{"compound": "YScSb", "space_group": "I4/mmm", "method": "r2SCAN+rVV10", "formation energy [eV/atom]": -1.0}
{"compound": "Ti₅VIr₆", "space_group": "Immm, No. 71", "method": "r²SCAN", "volume [Å³/atom]": 15}
{"compound": "Li₅NIBr", "space_group": "Imm2, No. 44", "method": "r²SCAN", "hole mass (along a) [m_e]": 3.0, "hole mass (along c) [m_e]": 12}
{"compound": "BaTcH₉", "space_group": "P6₃/mmc, No. 194", "method": "r²SCAN", "energy above hull [meV/atom]": 0.0, "cohesive energy [eV/atom]": 2.96, "density [g/cm³]": 3.58}
{"compound": "Ba₂NiZn₆", "space_group": "P3̄m1, No. 164", "method": "r²SCAN", "quadrupole coupling size (Ni) [MHz]": 1.12, "highest NQR line (Ni) [MHz]": 0.562, "field gradient Vzz (Zn) [×10²¹ V/m²]": -4.66, "field gradient's asymmetry (Zn)": 0.39, "quadrupole coupling size (Zn) [MHz]": 13.7, "highest NQR line (Zn) [MHz]": 4.00}
{"compound": "ordered MnCo₂Ga₀.₇₅Al₀.₂₅", "space_group": "R3̄m, No. 166", "method": "r²SCAN", "nearest neighbours (Mn–Co) [Å]": 2.43, "nearest neighbours (Co–Ga) [Å]": 2.46, "nearest neighbours (Co–Al) [Å]": 2.48}
{"compound": "La₃CoGa₃Ge₂", "space_group": "P6̄2m, No. 189", "method": "r²SCAN", "resistivity times mean free path along worst axis [×10⁻¹⁶ Ω m²]": 40.9, "spin polarisation of current [%]": 36}
{"compound": "Ba2Pt3AgZn4", "space_group": "P-4m2", "method": "r²SCAN", "permittivity at 633 nm (ε1)": -7.1, "permittivity at 633 nm (ε2)": 14}